Computed values

a-In-Zn-O (cation ratio In:Zn = 1:1), O atom (bonded to 2 In and 1 Zn; 3.23 Å from the defect) at interstitial H (charge +1; as a hydroxyl; nearest metals Zn at 2.5 Å, In at 2.6 Å, In at 2.6 Å, In at 2.7 Å and In at 3.1 Å) / HSE06 on r2SCAN geometries (remark: such values missed their lab check; a learned potential made the glass; includes a lasting rearrangement of the glass) / ¹⁷O quadrupole coupling C_Q (eQV_zz/h) 5.42 MHz
Si2CN4 (Aea2), Ga substitutional on C (GaC) / r²SCAN / d_min(Ga–N), q = 0 1.68 Å / off-centre displacement of the Ga atom at charge 0 0.24 Å / d_min(Ga–N), q = -1 1.69 Å / off-centre displacement of the Ga atom at charge -1 0.09 Å / d_min(Ga–N), q = -3 1.80 Å / off-centre displacement of the Ga atom at charge -3 1.20 Å
SiO2(101) (α-cristobalite, 4.9 single silanols/nm²), band of the Si-O stretch of O bonded to Hf and Si (mixed with the Hf-O stretch of O bonded to Hf and Si; one mode per cell) at the reacting site before the step O-HfCl3* + H2O2 → O-HfCl2(OOH)* + HCl (earlier: HfCl4 binds at O-H and loses Cl as HCl), cell area 1.6 nm² / rev-vdW-DF2 (remark: not checked against measurements) / out-of-plane IR intensity per cell 340 km/mol
splitting of adsorbed Ir(acac)(CO)2 into Ir(CH3C(O)CC(CH3)O)(CO)2* and H* on Ir(211) with a preadsorbed NH density of 7.7 per nm², 1.82 nm² cell, acac: acetylacetonate / harmonic transition-state theory on rev-vdW-DF2 (remark: this method missed its lab check on clean surfaces' barriers; the barrier may be far too high, as the path may not begin at the reactant's lowest pose; may be too fast, as any rise to the separated fragments isn't counted) / log₁₀ of the reaction probability per gas-surface collision at 300 °C, without blocking by the layer 0.0
hydroxylated α-Al2O3(0001) (15.3 bridging OH nm⁻²), reaction O-H* + InEt3 → O-InEt2* + C2H6 (first ligand exchange), 1.37 nm² supercell / transition-state theory on r2SCAN+rVV10 (remark: this method missed its lab check on barriers) / log_10 k(100 °C) for barrier crossing by the adsorbed reactant (k in s⁻¹) 0.1 / log_10 k(200 °C) for barrier crossing by the adsorbed reactant (k in s⁻¹) 2.8 / log_10 k(300 °C) for barrier crossing by the adsorbed reactant (k in s⁻¹) 4.5 / log_10 k(400 °C) for barrier crossing by the adsorbed reactant (k in s⁻¹) 5.7
4H-SiC, Fe substitutional on Si (FeSi), at the h site of Si, total magnetic moment 5 μ_B for q = -1 and 4 μ_B for q = -2 / DD-r2SCAN (remark: such values missed their lab check) / E_em for electron capture at q = -1 (vertical, if radiative) 0.12 eV / vertical photoionization energy for electron emission from charge state -2 0.65 eV / vertical optical emission energy, defect to valence band, charge -2 before capture 2.85 eV / vertical optical ionization energy, hole to the valence band, initial charge state -1 3.38 eV
a-In-Ga-O (cation ratio In:Ga = 1:1), Ga atom (bonded to 5 O at 1.89 to 1.98 Å), defect-free quenched configuration #7 / r2SCAN with semicore states (remark: such values missed their lab check; a learned potential made the glass) / C_Q(⁷¹Ga) 25.8 MHz
monoclinic HfO2 (P21/c), S on O's site next to Ta on Hf's site, charge 0, spin 1/2, on the O site with 3 Hf at a mean 2.08 Å, about C1 symmetry, nucleus: O with 2 Hf at 2.06 to 2.08 Å and 1 Ta at 2.10 Å, 2.1 Å from the atom with the most spin / r2SCAN on HSE06 geometries (remark: the sign means little, as η is near 1) / ¹⁷O quadrupole coupling constant -2.22 MHz
zinc-blende ZnS (F-43m), Ti substitutional on Zn (TiZn), minimum-energy configuration at every charge state / DD-r2SCAN (remark: not checked against measurements) / (+/0) donor level above the valence band 2.00 eV / dε(+1/0)/dP, referenced to the VBM -4 meV/GPa / pressure coefficient of the (+1/0) transition level relative to the conduction band, as depth below the CBM 65 meV/GPa
wurtzite GaN (P63mc), F on N's site next to Sc on Ga's site, charge 0 / r²SCAN / Bader effective charge of an individual Ga atom at a distance of 3.7 Å from the defect center 1.60 e / Bader effective charge of an individual N atom at a distance of 3.7 Å from the defect center -1.62 e
a shorted capacitor of monoclinic (P21/c) ZrO2 (001) between Ni(001) electrodes, 8 cation planes thick, clamped to the polar phase's lattice, twofold axis a along the polar phase's long axis, fcc Ni strained to fit the film, abrupt single-domain model / LDA on r2SCAN+rVV10 geometries (remark: not checked against measurements) / magnitude of the film's internal electric field along the surface normal 0.0 MV/cm
a-In-Ga-O (cation ratio In:Ga = 2:1), Ga atom (bonded to 5 O; 3.88 Å from the defect) at an O vacancy holding one H (charge -1; as H on metal; the missing O was bonded to 1 In and 2 Ga; nearest metals In at 1.5 Å, Ga at 2.1 Å, Ga at 2.1 Å, In at 3.2 Å and Ga at 3.4 Å) / HSE06 on r2SCAN geometries (remark: such values missed their lab check; a learned potential made the glass; the structure isn't a minimum in HSE06; it may ionize in a larger cell; metals trap two of the electrons, and in HSE06 such forms are almost never as stable as charge +1) / C_Q(⁷¹Ga) 15.3 MHz